Simulation summary

F/Ge(100) at a coverage of 3.1 nm⁻² (substrate initially bare with p(2×2) buckled dimers), recoil ejection of F from the surface, 5.156 eV primary knock-on atom F in the topmost position, 1 F–Ge bond to the slab, directed along the normal toward vacuum, 1.28 nm² cell, 0 K, one simulation
functional: r2SCAN molecular dynamics
vertical rise Δz of F at 7.82 fs: 0.53 Å
vertical rise Δz of F at 17.45 fs: 1.06 Å
vertical rise Δz of F at 29.91 fs: 1.58 Å
vertical rise Δz of F at 42.61 fs: 2.02 Å
vertical rise Δz of F at 60.23 fs: 2.54 Å

F/Al(100) at a coverage of 3.1 atoms/nm², recoil ejection of F from the surface, 8.192 eV primary knock-on atom F in the topmost position, 1 F–Al bond to the slab, directed along the normal toward vacuum, 1.27 nm² cell, 0 K, one simulation
functional: r2SCAN molecular dynamics
vertical rise Δz of F at 6.17 fs: 0.53 Å
vertical rise Δz of F at 13.57 fs: 1.06 Å
vertical rise Δz of F at 21.19 fs: 1.51 Å
vertical rise Δz of F at 32.42 fs: 2.04 Å
vertical rise Δz of F at 45.57 fs: 2.57 Å
vertical rise Δz of F at 57.59 fs: 3.01 Å